{"formula": "Sr3Ge2As4", "sg": "P21/c", "xc": "DFT-HSE06", "calculated Eg (direct) [eV]": 1.41, "calculated band gap including spin-orbit coupling [eV]": 1.34}
{"formula": "C8H4Br6", "sg": "No. 14", "xc": "DFT-HSE06", "calculated Eg (direct) [eV]": 4.10, "calculated band gap including spin-orbit coupling [eV]": 4.08}
{"formula": "Cs2NaNpCl6", "sg": "I4/m", "xc": "r2SCAN+rVV10", "calculated Eg (direct) [eV]": 1.86, "calculated band gap including spin-orbit coupling [eV]": 1.71}
{"formula": "C14H14IN3", "sg": "No. 2", "xc": "r2SCAN+rVV10", "calculated Eg (direct) [eV]": 1.83, "calculated band gap including spin-orbit coupling [eV]": 1.57}